Calculated properties

1. H–Si(110) (every top-layer Si singly H-terminated), reaction aniline → NHPh* + H* (by N-H scission, opening one of the surface's Si-Si bonds), 1.25 nm² cell, gas at 10 Pa: transition-state theory on HSE06-D3(BJ)//r²SCAN+rVV10 (remark: r2SCAN+rVV10 missed its lab check on sticking probabilities) Arrhenius activation energy of the reaction from the adsorbed state (250 °C) 1.46 eV, log10 of the rate constant of the reaction from the adsorbed state in s⁻¹ (250 °C) -2.6, log10 of the reverse rate constant in s⁻¹ (250 °C) 2.4, log10 of the forward rate per site in s⁻¹, ignoring the reverse reaction (250 °C) -10.2